hexagonal gallium nitride, boron-nitrogen pair (B_Ga–Nᵢ), charge +2, Cs symmetry, atom: the defect's N, with 2 N and 1 B as neighbours by r²SCAN => Einstein wavenumber ν̃_E in the stiffest direction with the remaining atoms held fixed 1088 1/cm, middle principal Einstein frequency of the atom with the rest of the lattice held fixed 756 1/cm, Einstein wavenumber along the softest principal axis (all other atoms fixed) 438 1/cm
gaseous InMe(NMe3), name: methyl(trimethylamine)indium by binary-encounter-Bethe (BEB) theory on G0W0 levels//ωB97X-D3(BJ) (remark: not checked against measurements) => Maxwell-averaged electron ionisation rate coefficient ⟨σv⟩ at Te = 2 eV 1.6e-15 m³/s, Maxwell-averaged electron ionisation rate coefficient ⟨σv⟩ at Te = 3 eV 7.9e-15 m³/s, Maxwell-averaged electron ionisation rate coefficient ⟨σv⟩ at Te = 5 eV 3.7e-14 m³/s, Maxwell-averaged electron ionisation rate coefficient ⟨σv⟩ at Te = 10 eV 1.6e-13 m³/s
H_i near the HfO₂/SiO₂/Si₀.₇₅Ge₀.₂₅(001) interface (Si₀.₇₅Ge₀.₂₅ strained to Si), 1.3 Å into the amorphous SiO₂ from interface 1, the upper (001) face of Si₀.₇₅Ge₀.₂₅, bound to 1 silicon atoms in charge +1 and 1 in charge -1 by HSE (remark: one site in one model; shallow levels aren't counted) => q (E_VBM ≤ EF ≤ E_CBM, Si₀.₇₅Ge₀.₂₅) -1 e
the reaction CHCHCCHCCH* → CHCCHCCHC* + H* on Rh(100) by harmonic transition-state theory on r²SCAN+rVV10//rev-vdW-DF2 (remark: the same calculation in rev-vdW-DF2 missed its lab check on barriers) => base-10 logarithm of the forward reaction rate constant in s⁻¹ at 200 °C 7.4, base-10 logarithm of the forward reaction rate constant in s⁻¹ at 300 °C 8.5, base-10 logarithm of the forward reaction rate constant in s⁻¹ at 400 °C 9.2, base-10 logarithm of the per-site reverse rate constant in s⁻¹ at 300 °C and unit coverages 6.7
α-cristobalite SiO₂(101) with a single-silanol density of 4.9 nm⁻², band of the rock of CH2 bonded to C and N (mixed with the rock of CH3 bonded to C; the 3rd highest in wavenumber of 3 such; 3 modes per cell) at the reacting site after the step O-H* + Hf(NEt2)4 → O-Hf(NEt2)3* + HNEt2, simulation cell of 1.6 nm² by r²SCAN+rVV10 (remark: the product may have lower forms) => band composition (share of the assigned motion) 46 %
gas-phase ligand exchange Ir(Me-amd)(CO)2 + Al(CH3)3 → Ir(CH3)(CO)2 + Al(Me-amd)(CH3)2, Me-amd: N,N'-dimethylacetamidinate by ωB97M-V//ωB97X-D3(BJ) (remark: not checked against measurements; one step's saddle wasn't found in DFT) => enthalpy of the singlet transition state for step 1 of 2 relative to the separated reactants at 298 K -38.5 kJ mol⁻¹
Pd_Zr substitutional defect in amorphous Ru₅₀Zr₅₀, site-averaged by RPBE on r²SCAN geometries (remark: not checked against measurements; a learned potential made the glass; only 1 site gave a value) => site-substitution energy against elemental bulk Pd and Zr 0.96 eV
supported Zn_6 cluster on bare TaC(100), lowest-energy isomer identified, without surface reaction by GGA-PBEsol (remark: the same calculation in r2SCAN+rVV10 missed its lab check; a larger cell may hold a lower, longer shape) => binding energy per atom relative to isolated adatoms (positive = bound) 0.58 eV, E_(N−1) + E1 − EN (adsorbed clusters and isolated adatom) 0.56 eV, formation energy per atom relative to the bulk metal 0.35 eV, Eb/n relative to isolated gas-phase atoms (positive = bound) 1.23 eV, dissociation energy into adsorbed 4-atom and 2-atom clusters 0.61 eV, dissociation energy into adsorbed 3-atom and 3-atom clusters 0.66 eV
NF3 adsorbed on bare Ni(111), coverage 1.20 per nm², intact by rev-vdW-DF2 (remark: at best metastable, as a reacted form is lower in r2SCAN+rVV10) => min. d(N–Ni), adsorbate N to surface Ni 1.87 Å
amorphous In-Ga oxide (In:Ga = 1:1), O atom (bonded to 2 In and 1 Ga; 3.03 Å from the defect) at an O vacancy holding one H (charge +1; as H on metal; the missing O was bonded to 2 In and 2 Ga; nearest metals Ga at 2.1 Å, In at 2.2 Å, Ga at 2.4 Å, In at 2.9 Å and In at 3.4 Å) by LAK on r²SCAN geometries (remark: such values missed their lab check; a learned potential made the glass; the structure isn't a minimum in HSE06) => C_Q (e²qQ/h) of ¹⁷O 5.97 MHz
amorphous Ga2O3, Ga atom (bonded to 4 O at 1.81 to 1.92 Å) (the higher in coupling of 2 such), defect-free, quenched sample 8 by HSE06 on r²SCAN geometries (remark: such values missed their lab check; a learned potential made the glass) => gallium-71 quadrupolar coupling C_Q 32.3 MHz
wurtzite AlN with 12.5% Sr and 12.5% Zr on the cation sublattice, zero stress, single Al₃₆Sr₆Zr₆N₄₈ SQS, lowest-energy unconstrained switching path found, 48 f.u. reversed by HSE06 on r²SCAN+rVV10 geometries => calculated band gap (at the transition state) 2.55 eV
bare Si(100), with buckled dimers (p(2×2)), surface Si atom (bonded to 3 Si, and to Mg of the adsorbate; 0.1 Å below the adsorbate-free surface's top heavy atom; one of 2 alike) beside the adsorbed product of the step MgCp2 → Mg(C5H5)* + C5H5*, coverage 0.85 per nm² by r²SCAN+rVV10 (remark: the product may have lower forms) => shortest Si–Si bond length 2.37 Å, longest Si-Si bond distance 2.41 Å, substrate–adsorbate bond distance d(Si–Mg) 2.73 Å
amorphous In-Ga oxide (In:Ga = 3:1), H atom (neighbours In at 1.90 Å (which has 5 O), In at 2.38 Å (5 O); nearest O at 2.44 and 2.46 Å; H at 1.48 Å) at two interstitial H from a split H2 (charge 0; as one H on metal and a hydroxyl; the metals nearest to either H are In at 1.9 Å, In at 2.4 Å, Ga at 2.4 Å, In at 2.5 Å and In at 2.9 Å) by LAK on r²SCAN geometries (remark: such values missed their lab check, which had only other elements; a learned potential made the glass) => C_Q (e²qQ/h) of ²H 0.035 MHz, EFG tensor asymmetry 0.46
clean GaAs(001)-c(4×4)β, strained by −3.0% in its plane, neutral Si atom on Ga's site, 1.20 nm² cell by RPBE//r²SCAN+rVV10 (remark: r2SCAN+rVV10 missed its lab check) => ΔE(9→3) for segregation between atomic layers (negative if favourable) -0.67 eV, segregation energy from the ninth to the fifth atomic layer (negative if favorable) -0.27 eV, segregation energy E(atomic layer 7) − E(atomic layer 9) -0.10 eV
interstitial O near the interface of amorphous HfO2 on amorphous Al2O3, 1.9 Å into the amorphous Al2O3 from interface 1, bonded to 1 Al + 2 Hf at charge +2, bonded to 2 Al + 1 Hf at charge -2 by r²SCAN (remark: one site in one model; the defect moves or rebonds away from this site; its depth differs with its charge; the same calculation in HSE06 missed its lab check) => effective correlation energy U_eff at charge state 0 2.47 eV